DFT results

ordered In₀.₅Al₀.₅O (I4mm), at 8 GPa by PBE+D3(BJ) -> theoretical smallest direct gap 2.855 eV